At the harmonic transition-state theory on rev-vdW-DF2 level, the reaction Ni(iPr-amd)2* → Ni(CH3CH(CH2)NC(CH3)NCH(CH3)CH3)(iPr-amd)* + H* on Al/Ni-terminated NiAl(110) precovered with 7.3 CH3 per nm² (1.64 nm² cell, iPr-amd: N,N'-diisopropylacetamidinate) (remark: this method missed its lab check on clean surfaces' barriers; may be too fast, as any rise to the separated fragments isn't counted) shows a log₁₀ of the forward rate constant k_f (s⁻¹) at 200 °C of -5.6, a log₁₀ of the forward rate constant k_f (s⁻¹) at 300 °C of -2.5, a log₁₀ of the forward rate constant k_f (s⁻¹) at 400 °C of -0.3 and a log10 of the reactive sticking probability at 300 °C, assuming no blocking by the layer of -12.8. At the HSE06 on r2SCAN geometries level, an O atom (bonded to 1 In, 1 Ga and 2 Zn; 3.96 Å from the defect) at interstitial H (charge +1; as a hydroxyl; nearest metals Ga at 2.3 Å, Ga at 2.6 Å, In at 2.8 Å, In at 3.1 Å and In at 3.1 Å) in a-InGaZnO₄ obtained at a quenching rate of 3 K ps⁻¹ (remark: such values missed their lab check; a learned potential made the glass) shows an electric quadrupole coupling constant C_Q of the O-17 nucleus of 3.59 MHz. At the LAK + Boltzmann transport with a constant relaxation time level, Hf₅NiSb₃ (space group P6₃/mcm) (structure optimized with r2SCAN) (remark: the same calculation in r2SCAN missed its lab check on Hall coefficients for a constant mean free path; the mean Hall coefficient's sign depends on the scattering that is assumed; so anisotropic that a polycrystal's value can lie far from the mean) shows an ordinary R_H (B ∥ a, B → 0, 295 K) of 1.14 ×10⁻¹⁰ m³/C, a low-field ordinary Hall coefficient R_H at 295 K for B ∥ c of -13.0 ×10⁻¹⁰ m³/C and a directionally averaged low-field Hall coefficient R_0 at T = 295 K of -3.58 ×10⁻¹⁰ m³/C. According to LAK on r2SCAN geometries, an O atom (bonded to 2 Ga and 1 Zn at 1.83 to 1.95 Å) in a-InGaZnO (In:Ga:Zn = 1:2:1) (sample 2, generated by quenching, no defect introduced) (remark: such values missed their lab check; a learned potential made the glass) has an electric quadrupole coupling constant C_Q of the O-17 nucleus of 3.55 MHz. According to ωB97M-V/SMD//B3LYP-D4, the first transition state in the aqueous cleavage of the Ge-H bond of Ge(SiH3)2F-H (a cluster model of SiGe) by F⁻ (3 further explicit waters, etchant at 1 mol/L, associative path; at this point: Ge-O forms and 2 H transfers) has a Ge-H WBO (bond to leaving group) of 0.93, a q_IAO(central Ge) of 0.53 e, a q_IAO(leaving H) of -0.10 e and a forming-bond Ge–O Wiberg index of 0.38. According to rev-vdW-DF2//r2SCAN+rVV10, the removal of one surface atom as TiCl3(g) on rearranged form of bare C54-TiSi2(001), after adsorbing 15.3 Cl per nm² (periodic surface cell, 1.57 nm² in area) (remark: not checked against measurements; a rebuilt layer, which a real surface needn't reach; an upper bound) has an E_rem, lowest value among the sites found, any ligands sourced from the surface of 2.13 eV. According to RPBE//rev-vdW-DF2, SiH₂CH₃ adsorbate on Ru/Si-terminated RuSi(110) in the CsCl structure (remark: the same calculation in rev-vdW-DF2 missed its lab check) has a reaction energy to form it from the gases CH₄, SiH₄ and H₂ of -0.43 eV. According to RPBE ΔSCF on r2SCAN+rVV10 geometries, a surface Ru atom (bonded to 6 Al and 4 Ru, and to C of the adsorbate; 0.1 Å above the adsorbate-free surface's top heavy atom; one of 2 alike) beside intact adsorbed CH2 on bare RuAl(110) surface (at a coverage of 1.00/nm²) (remark: its lab check passed, but had no case like this) has a Ru 3d5/2 core-level shift with respect to the substrate line of 0.27 eV. According to rev-vdW-DF2, an ordered monolayer of the alkene C4H8 (Si-H* + R-CH=CH2 → Si-CH2CH2R*, R = ethyl) on H/Si(111) (1 ML, on-top sites) (molecules packed at 3.13 per nm², 2 to a cell) (remark: not checked against measurements) has a monolayer formation energy per molecule from the uncoated substrate and the vapor (negative values favorable) of -1.51 eV and an area-normalized reaction energy with respect to the uncoated substrate and the vapor (negative values favorable) of -4.7 eV/nm². According to r2SCAN + a Boltzmann size-effect model, dizirconium silicide (space group I4/mcm) ((001)-oriented single crystal, current in the (001) plane at 90° to [100], completely diffuse boundary scattering at the surfaces) (remark: not checked against measurements; its bulk resistivity comes from a calculation that missed its lab check) has an electrical resistivity at T = 295 K for a square cross-section interconnect line with 5 nm width of 91.1 μΩ cm, an electrical resistivity at T = 295 K for a square cross-section interconnect line with 10 nm width of 60.7 μΩ cm and an electrical resistivity at T = 295 K for a square cross-section interconnect line with 20 nm width of 45.4 μΩ cm. According to r2SCAN+rVV10, the reaction HCl(g) → HCl(surface, split or whole) on aminated m-HfO₂(001) surface with 3.8 bridging NH₂ and 3.8 bridging OH groups per nm², following uptake of 3.8 HCl molecules per nm² (periodic surface cell, 1.05 nm² in area) (remark: not checked against measurements; a rebuilt layer, which a real surface needn't reach; the starting surface has a lower form) has a cumulative average reaction energy up to this coverage, starting from zero of -1.88 eV and a coverage-averaged reaction energy, 1.9 nm⁻² → this coverage of -1.80 eV. At the r2SCAN+rVV10 with PBEsol's Born charges and ε∞ level, Al-doped anatase TiO₂ with 2 Al substituting for Ti and 1 oxygen vacancy per 12 formula units (space group P1, single quasi-random configuration, referred to ideal anatase axes with a ≤ b, one domain at 0 K, cell clamped at its stress-free size and shape) (remark: this method missed its lab check) shows an avg. static dielectric constant κ of 30.3, a static dielectric tensor component ε_aa of 31.0, a b-axis static dielectric constant of 39.4 and a static relative permittivity along the c axis of 20.6. At the harmonic transition-state theory on RPBE//rev-vdW-DF2 level, the reaction SiF3* → SiF2* + F* on Mo(111) shows a log₁₀ of the forward rate constant k_f (s⁻¹) at 200 °C of 9.2, a log₁₀ of the forward rate constant k_f (s⁻¹) at 300 °C of 9.9, a log₁₀ of the forward rate constant k_f (s⁻¹) at 400 °C of 10.5 and a log10(k_rev/s⁻¹) at 300 °C, per site at unit coverages of 7.6. According to r²SCAN, Si (Fd-3m) with B on 0.463% of the Si sites (2.3×10²⁰ cm⁻³) (periodic array of neutral dopants, at the undoped r2SCAN lattice, no spin-orbit coupling) (remark: the same calculation in HSE06 missed its lab check) has a calculated Δ(E_C − E_V) of the pristine host with the same density p of jellium-compensated holes of 0.005 eV, a m*_opt (undoped host + jellium, same hole concentration) of 0.333 m0 and an unscreened ħω_p (undoped host, same hole concentration in jellium) of 0.975 eV. According to HSE06 + transition-state theory with r2SCAN prefactors, interstitial H in amorphous In-Ga-Zn oxide (In:Ga:Zn = 3:2:1) (mean over sites) (remark: a learned potential made the glass; not checked against measurements; only 14 of 32 sites gave a value; in r2SCAN it would probably ionise first at some sites; a larger cell would probably lower r2SCAN's barrier at some sites) has a log₁₀ Γ (Γ in s⁻¹), minimum-barrier hop from metal-bonded H to hydroxyl, charge -1, T = 100 °C of 1.7, a log₁₀ Γ (Γ in s⁻¹), minimum-barrier hop from metal-bonded H to hydroxyl, charge -1, T = 250 °C of 4.9 and a log₁₀ Γ (Γ in s⁻¹), minimum-barrier hop from metal-bonded H to hydroxyl, charge -1, T = 400 °C of 6.8. At the RPBE//rev-vdW-DF2 level, the step NH₂* + O* → NH* + OH* on the Si-terminated (112) facet of the tetragonal phase of MoSi₂ (remark: a much lower path may exist) shows a barrier height from the separately adsorbed reactants of 1.12 eV. According to PBEsol, magnesium-doped Hf₀.₅Zr₀.₅O₂ in the polar Pca2_1 phase, Mg on 3.12% of cation sites with compensating V_O on 1.56% of O sites (+1% biaxially strained (111) film, disorder represented by a single Zr₁₆Hf₁₅MgO₆₃ SQS, concerted polarization flip via Pbcm as the oxygens pass between cations from one side of their plane to the other) (remark: not checked against measurements) has a transition-state energy for polarization switching, relative to the initial polar state of 151.0 meV per formula unit, a total energy change on polarization reversal with the dopant configuration frozen of -0.4 meV per formula unit and a P_s = ΔP/2 along the c axis of 67.4 μC cm⁻². According to PBEsol + Landauer transport, the stack of bcc molybdenum (001) topped by hcp ruthenium (101̄0) (listed bottom to top, common cell with 7:6 surface unit cells, peak strain 1.5%, successive crystals' close-packed directions rotated 11°) (remark: the same calculation in r2SCAN missed its lab check; an idealized interface; a lower structure may exist) has a Sharvin-corrected specific resistance of 1.11 fΩ m², a ⟨R⟩ for electrons impinging from the bottom Mo lead of 57.4 %, a mean electron reflection probability for incidence from the upper Ru of 62.0 % and a conductance per area from the Landauer formula of 0.5365 ×10¹⁵ S/m². According to LDA, wurtzite ZnO with 33.3% Mg on the cation sublattice ((0001) epitaxial film, -2% biaxial strain, alloy modeled by one Zn₃₂Mg₁₆O₄₈ SQS, polarization reversal of 48 formula units along the lowest path found without constraints) (remark: not checked against measurements) has a transition-state energy for polarization switching, relative to the initial polar state of 67.3 meV per formula unit. According to rev-vdW-DF2, the surface reaction Al(CH₃CH(CH₂)CH₃)Cl₂(ads) → AlCl₂(ads) + CH₃CH(CH₂)CH₃(ads) on RhAl(110), Al/Rh-terminated (remark: this method missed its lab check; an earlier saddle may be higher) has an activation barrier relative to the adsorbed reactant of 0.35 eV and a transition-state level on the energy profile, with the gas-phase reactant as zero of -1.70 eV. At the PBEsol (partly with r2SCAN force constants) + T-matrix and Boltzmann transport level, Zr on the B site in cubic boron arsenide (space group F4̄3m) (off-centre Zr configuration with q = +1, phonon–electron scattering omitted) (remark: the same calculation in r2SCAN missed its lab check on dopants that give free carriers; rough, as it's largely extrapolated to long waves; from a small supercell, whose images affect the defect strongly) shows a κ_L at room temperature with 1 × 10²¹ defects/cm³ of 34.0 W m⁻¹ K⁻¹. At the PBEsol + Boltzmann transport with a constant mean free path level, Li₇Sn₂ (space group Cmmm) (r²SCAN meta-GGA geometry, axes labelled b, a, c from longest to shortest) (remark: not checked against measurements) shows a transverse orbital magnetoresistance ratio averaged over three axes for field times mean free path of 100 T nm of 2.3 %, a transverse orbital magnetoresistance ratio averaged over three axes for field times mean free path of 1000 T nm of 61 %, a relative resistivity change from orbital motion in a longitudinal magnetic field, averaged over three axes at Bℓ = 100 T nm of 0.77 % and a relative resistivity change from orbital motion in a longitudinal magnetic field, averaged over three axes at Bℓ = 1000 T nm of 18 %. At the HSE06 on r2SCAN geometries level, gallium(III) arsenide (space group F4̄3m) (under uniaxial tension along [210], all other stress components relaxed) (remark: on a coarse k-mesh that may miss the band edges) shows an E_g at σ_max(r2SCAN) of 0.00 eV. According to r²SCAN, an O atom (bonded to 3 Ga; 2.79 Å from the defect) at an O vacancy (charge 0; the missing O was bonded to 3 Ga; nearest metals Ga at 1.4 Å, Ga at 1.6 Å, Ga at 2.1 Å, Ga at 2.8 Å and Ga at 3.4 Å) in a-InGaZnO (In:Ga:Zn = 1:4:1) (remark: such values missed their lab check; a learned potential made the glass) has an electric quadrupole coupling constant C_Q of the O-17 nucleus of 6.10 MHz and a quadrupole asymmetry parameter η of 0.16. At the rev-vdW-DF2 level, the reaction Ni(tmeda)Cl* → Ni(tmeda)* + Cl* on Ni/Si-terminated NiSi(111) (tmeda: tetramethylethylenediamine) (remark: this method puts whole depositions too far uphill) shows a surface reaction energy ΔE, each adsorbate in its own cell of -0.82 eV. At the r2SCAN+rVV10 level, the reaction CH3* → CH3(g) (desorption of a radical) at a surface C atom at a step's edge on 4H-polytype SiC, (0001) surface with bilayer steps, remaining dangling bonds terminated by H (with an H-terminated C neighbour, 2.62 nm² supercell) (remark: not checked against measurements) shows an energy change on desorption of 3.20 eV. At the PBEsol level, wurtzite Al₀.₆₇Sc₀.₃₃N with 8.33% La on the cation sublattice ((0001) film, equibiaxial strain -1%, one SQS realization, cell contents Al₂₈Sc₁₆La₄N₄₈) (remark: not checked against measurements) shows an ε_⊥^S (static, E ⊥ c) of 11.89 and a static dielectric constant along c at fixed strain of 15.63. According to HSE06 on r2SCAN geometries, an O atom (bonded to 3 Ga at 1.85 to 1.92 Å) in a-InGaZnO (In:Ga:Zn = 1:3:2) (sample 1, generated by quenching, no defect introduced) (remark: such values missed their lab check; a learned potential made the glass) has an electric quadrupole coupling constant C_Q of the O-17 nucleus of 5.64 MHz. At the rev-vdW-DF2 level, solid Zr(C7H7)(C5H4Me) (C7H7 has SMILES C1=CC=C[CH-]C=C1) (molecular crystal in the P21/c structure, primitive cell of 4 formula units) shows an average length of the Zr–C bonds of 2.412 Å, a closest intermolecular C···H contact of 2.58 Å, a closest intermolecular H···H contact of 2.18 Å and a closest intermolecular C···C contact of 3.51 Å. According to PBEsol, a Pd interstitial in PdAl (space group P2₁3) (remark: the same calculation in r2SCAN missed its lab check on diffusion in compounds) has a migration barrier E_m of 0.70 eV and a Q (formation plus migration), stoichiometric crystal at 300 °C of 4.18 eV. According to RPBE + defect scattering theory, Co on the Mo site in Mo₃Al (space group Pm3̄n) (remark: not checked against measurements; it's magnetic in only some functionals) has a residual resistivity per atomic percent in the dilute limit of 42.1 μΩ cm per at.%. At the PBEsol + Boltzmann transport level, Ni-terminated δ-Ni2Si(001) with a flat, clean surface (cut with its top layer 0.38 Å above the next (Si) layer, primitive surface cell) (remark: the same calculation in r2SCAN missed its lab check on pure metals) shows a diffuse scattering fraction 1 - p (0 for specular scattering) of 0.249, a resistivity size-effect coefficient per surface, Δρ × t, thick-film limit, average over current directions of 4.53 μΩ cm nm, a thickness-normalized surface resistivity contribution, Δρ·t per surface, thick film, [010] current direction of 5.67 μΩ cm nm, a thickness-normalized surface resistivity contribution, Δρ·t per surface, thick film, [100] current direction of 3.40 μΩ cm nm, a 1 - p, unrelaxed (0 for a specular surface) of 0.244 and a (ρ_film − ρ_0)·t/2 for a thick film with two identical, totally diffuse surfaces of 18.23 μΩ cm nm.